DFT results

the gas-phase dissociative ionization e⁻ + CF3CF2CHF2 → CF3CF2CHF⁺ + F + 2 e⁻, parent molecule: 1,1,1,2,2,3,3-heptafluoropropane by r2SCAN-D4//ωB97X-D3(BJ) -> 0 K thermochemical limit for the reaction 14.46 eV
Al5 W1 in P6_322, aluminum-on-tungsten-site plus tungsten monovacancy pair by DFT-r2SCAN (remark: this method missed its lab check on diffusion in compounds; its lowest form is Al vacancy plus 2 × Al on W's site; uses lower magnetic states in which it wasn't relaxed) -> Em in the basal plane 4.70 eV, activation energy for diffusion in the basal plane (formation + migration), stoichiometric crystal at 300 °C 7.86 eV, basal-plane migration barrier relative to the lowest metastable state on the path 4.28 eV, transition-state energy for basal-plane migration, referenced to the unreconstructed defect 4.45 eV, migration energy along the c axis 4.76 eV, defect formation energy plus migration barrier along the c axis, stoichiometric crystal at 300 °C 7.93 eV
Au, substitutional Mn dopant (Mn_Au) by RPBE (remark: the same calculation in PBEsol missed its lab check) -> principal value of the isotropic elastic dipole tensor, P (positive = expansive) -1.7 eV
Al1 Ru1 in Pm-3m, sulfur atoms randomly occupying aluminum lattice sites, Al-site fraction 12%, overall site fraction 6.1/100, no phonons, direction-averaged by LDA + Kubo-Greenwood on PBEsol geometries (remark: not checked against measurements) -> residual (zero-temperature) resistivity 22.4 μΩ·cm, ρ_res/c (c = defect concentration) 3.7 μΩ cm per % of sites
α-quartz GeO2, vacant O site (Va_O), charge +1, spin 1/2, about C1 symmetry, nucleus: Ge with 4 O at 1.70 to 1.92 Å, part of the defect, 4.39 Å from the atom with the most spin by DFT-HSE06 (remark: this charge is never the stable one; the isotropic part lacks core polarization) -> principal HFCC A(⁷³Ge), smallest in magnitude -0.01 MHz, ⁷³Ge hyperfine principal value A2 (ordered by magnitude) -0.01 MHz, largest-magnitude principal value of the ⁷³Ge hyperfine tensor -0.13 MHz
Hf1 Zn22 in Fd-3m by rev-vdW-DF2 -> V/N 15.0 A^3/atom
the reaction CH3CH* + O* → CH2CH* + OH* on Ru(10-15) by harmonic transition-state theory on RPBE//rev-vdW-DF2 -> log10 of the forward rate constant in s⁻¹ at 200 °C, per site at unit coverages -5.0, log10 of the forward rate constant in s⁻¹ at 300 °C, per site at unit coverages -2.1, log10 of the forward rate constant in s⁻¹ at 400 °C, per site at unit coverages 0.0, 300 °C reverse rate constant per site at unit coverages, log10(k/s⁻¹) 1.1
gas-phase reaction NbO(OEt)3 → NbO(OEt)2 + OEt by ωB97M-V//PBE0-D3(BJ) (remark: not checked against measurements) -> bond dissociation enthalpy (BDE) at 298 K 439.6 kJ mol⁻¹, reaction free energy at 298 K and 1 bar 384 kJ mol⁻¹, reaction free energy at 500 K and 1 bar 344 kJ mol⁻¹, reaction free energy at 700 K and 1 bar 304 kJ mol⁻¹
gaseous SiH3(Me-amd), name: (N,N'-dimethylacetamidinato)silane by ωB97M-V//ωB97X-D3(BJ) -> ΔE_relax (cation, neutral geometry → rearranged cation geometry) -1.04 eV
amorphous SiO2 with a methylated surface, used as a model of SiOCH, having 2.8 Si-CH3 and 1.4 OH per square nanometer, MoO2Cl2 adsorbed on a full inhibitor layer of (dimethylamino)trimethylsilane (bound by SiMe3(NMe2) + H* → SiC3H9* + C2H7N; 0.7 per nm²), lateral cell area: 1.45 nm² by transition-state theory on optB88-vdW//r2SCAN+rVV10 (remark: not checked against measurements; one patch of a glass that a learned potential made; the slab may have a lower form; with estimated vibrations) -> log10 of the rate constant for non-dissociative desorption in s⁻¹ at 250 °C 11.8, log10 of the rate constant for non-dissociative desorption in s⁻¹ at 400 °C 12.8
amorphous multicomponent oxide with In, Ga and Zn cations in a mole ratio of 1:1:2, O atom (bonded to 2 In and 2 Zn at 1.98 to 2.21 Å), non-defective cell, melt-quench realization 3 by LAK on r2SCAN geometries (remark: such values missed their lab check; a learned potential made the glass) -> ¹⁷O quadrupole coupling C_Q (eQV_zz/h) 2.12 MHz
a-In-Zn-O (cation ratio In:Zn = 1:1), O atom (neighbours Zn at 1.96 Å (which has 4 O), In at 2.12 Å (5 O), In at 2.13 Å (5 O), In at 2.23 Å (5 O); 3.53 Å from the defect) at an O vacancy (charge +2; the missing O was bonded to 4 In; nearest metals In at 1.8 Å, In at 2.3 Å, In at 2.7 Å, In at 2.7 Å and In at 3.4 Å) by r2SCAN with a full core hole (remark: such values missed their lab check; a learned potential made the glass; the structure isn't a minimum in HSE06; includes a lasting rearrangement of the glass) -> O K-edge absorption onset shift relative to the same atom without the defect 0.19 eV, O K-edge XAS spectral centroid relative to that of the same atom in the absence of the defect 0.24 eV